According to r2SCAN+rVV10, Rb3Nb2Br9 (P63/mmc, No. 194) has a mean Bader charge on rubidium atoms of 0.87 e, a mean Bader charge on niobium atoms of 1.60 e and a mean Bader charge on bromine atoms of -0.65 e.
According to r2SCAN+U, RaMnF4 (Cmc21, No. 36) has a theoretical lowest direct bandgap of 3.92 eV and a theoretical E_gap with SO coupling of 3.93 eV.
According to HSE06, C11H8BrN3O3 (P21, No. 4) has a theoretical lowest direct bandgap of 3.20 eV and a theoretical E_gap with SO coupling of 3.19 eV.
At the r2SCAN level, Sr12Au6N (R-3, No. 148) shows an electronic density of states N(E_F) with SO coupling of 0.51 per eV per atom.
According to r2SCAN, Ba3Pd4P4 (C2/m) has a density of states at the Fermi energy of 0.51 per eV per atom.
According to r2SCAN, YCo(CN)6 (yttrium hexacyanocobaltate) (P63/mmc, No. 194) has an atomic volume of 22.1 Å³ per atom.
According to r2SCAN, YMgO(BO3) (Pnma, No. 62) has an atomic volume of 11.5 Å³ per atom.
According to r2SCAN, HfNi9Ga2 (P4/mmm, No. 123) has a resistivity × MFP, worst axis of 28.5 ×10⁻¹⁶ Ω m² and a spin polarization of the current of 8 %.
According to r2SCAN+rVV10, Ta2MoTe6 (C2/m) has a closest Ta–Te contact distance of 2.65 Å and a closest Mo–Te contact distance of 2.80 Å.
At the r2SCAN level, YPtSn (P-62m, No. 189) shows a stiffness matrix element C11 of 202 GPa, a stiffness matrix element C12 of 75.0 GPa, a stiffness matrix element C13 of 88.1 GPa, a stiffness matrix element C33 of 166 GPa and a stiffness matrix element C44 of 66.6 GPa.
According to r2SCAN, MgPtNbO6 (P42nm) has a formation enthalpy of -1.96 eV per atom.
At the r2SCAN level, ZrW5Mo6 (Immm) shows a volume-normalised absorption cross-section of a small spherical particle in water over 400–700 nm of 10 μm²/μm³ and a volume-normalised absorption cross-section of a small spherical particle in water over 700–1350 nm of 4.1 μm²/μm³.
According to r2SCAN+rVV10, La8PSe4S3 (R-3m, No. 166) has a reflectance at 450 nm of 17 %, a reflectance at 550 nm of 11 %, a reflectance at 633 nm of 36 % and a reflectance at 650 nm of 44 %.
At the r2SCAN level, LiCaOCl (P63mc, No. 186) shows a ΔE_hull of 65 meV/atom, a cohesive energy (E_coh) of 4.53 eV per atom and a mass density of 2.39 g cm⁻³.
According to r2SCAN, SiB3 (silicon triboride) (Imma, No. 74) has a modulus of rigidity (G) of 139 GPa, an E of 325 GPa, a Poisson's ratio (μ) of 0.17, a mass density of 2.47 g cm⁻³, a bulk modulus of elasticity of 162 GPa and a universal anisotropy index A^U of 0.06. In experiments on it, the density is 2.52 g/cm³ (orthorhombic).
At the HSE06 level, AcAlIO6 (P312, No. 149) shows a theoretical lowest direct bandgap of 3.57 eV.
At the r2SCAN+rVV10 level, Ag2CuIBr2 (Cmc21, No. 36) shows an electron DOS mass m_de of 0.20 m0, a conduction-band effective DOS at 300 K of 2.3e+18 cm⁻³, an energy separation to the next conduction band of 1.90 eV, an effective mass (holes) of 2.0 m0, a m_dh* of 3.2 m0 and an effective valence band density of states (300 K) of 1.4e+20 cm⁻³.
According to r2SCAN+U+rVV10, Bi2FeO(SeO3)2Cl3 (P21/m, No. 11) has a modulus of rigidity (G) of 24.6 GPa, an E of 63.1 GPa, a Poisson's ratio (μ) of 0.28, a mass density of 5.66 g cm⁻³, a bulk modulus of elasticity of 45.3 GPa and a universal anisotropy index A^U of 1.1.
At the r2SCAN level, BaPr2MnS5 (I4/mcm, No. 140) shows a hole eff. mass (ab plane) of 3.5 m0 and an effective hole mass along the crystallographic c axis of 1.7 m0.
According to r2SCAN, Ti4In3Al (P4/mmm, No. 123) has a magnetization M of 0.00 Bohr magnetons per atom.
At the r2SCAN level, Ca2Pt4AgGa3 (P-4m2, No. 115) shows an EFG V_zz (Ca) of 1.89 ×10²¹ V/m², a Ca quadrupolar asymmetry parameter η_Q of 0.20, a size of the Ca NMR quadrupolar coupling C_Q of 1.86 MHz, a highest ν_NQR(Ca) of 0.397 MHz, an EFG V_zz (Ag) of -0.44 ×10²¹ V/m² and an Ag quadrupolar asymmetry parameter η_Q of 0.00.
At the r2SCAN+rVV10 level, C6H14O2S2 (P-1, No. 2) shows an electron DOS mass m_de of 4.1 m0, a conduction-band effective DOS at 300 K of 2.1e+20 cm⁻³, an energy separation to the next conduction band of 0.41 eV, an effective mass (holes) of 4.0 m0, a m_dh* of 4.0 m0 and an effective valence band density of states (300 K) of 2e+20 cm⁻³.
At the r2SCAN level, GdTcSi (P4/nmm) shows a density of states at the Fermi energy of 0.51 per eV per atom.
According to r2SCAN, BaMgZnO3 (Cmcm, No. 63) has a ΔE_hull of 80 meV/atom, a cohesive energy (E_coh) of 4.71 eV per atom and a mass density of 5.70 g cm⁻³.